Calculated properties

DD-PBE0 on HSE06 geometries run on w-aluminum nitride, Zn_Al-H_i, charge -1, spin 1/2, about Cs symmetry, nucleus: H with 3 Al at 1.96 to 2.05 Å and 3 N at 2.07 to 2.14 Å, part of the defect and with the most spin (remark: this charge is never the stable one) finished: isotropic ¹H hyperfine coupling a = 1127 MHz, axial ¹H hyperfine coupling b (A∥ = a + 2b) = 1.23 MHz, net spin on the atom (in its Voronoi cell) = 0.538 electrons
DFT-HSE06 run on θ-alumina, H_i-H_i, charge +1, spin 1/2, about C1 symmetry, nucleus: H with 1 O at 1.55 Å, part of the defect and with the most spin (remark: this charge is never the stable one) finished: isotropic ¹H hyperfine coupling a = 987 MHz, axial ¹H hyperfine coupling b (A∥ = a + 2b) = 7.59 MHz, net spin on the atom (in its Voronoi cell) = 0.551 electrons, net s spin on the atom (in its PAW sphere) = 0.258 electrons, net p spin on the atom (in its PAW sphere) = 0.007 electrons